We ran MACE-MPA-0 (machine-learned potential) on a neutral O vacancy (site 1 of 4) in SrCaC2O6 [Pmc21] (40-atom cell, from the pure elements) and found that its formation energy is 5.06 eV. When tetragonal Ga2AsP [P-4m2, No. 115] is calculated with PBE, the lattice parameter a is 3.977 Å and the length of lattice vector c is 11.24 Å. We ran PBEsol on the (10-10) facet of trigonal vanadium chromium selenide (VCrSe2) [P-3m1, No. 164] (12.6-Å-thick slab) (remark: not the ground state; doubtful) and found that its electronic DOS in a window of about ±0.2 eV centered on the Fermi energy is 0.737 states/eV per atom, its spin polarization near the Fermi level is 32.42 % and its highest spin moment of any atom is 3.375 Bohr magnetons. When cubic rubidium [Im-3m, No. 229] is calculated with PBE+D3(BJ), the electronic DOS in a window of about ±0.4 eV centered on the Fermi energy is 0.910 states/eV per atom.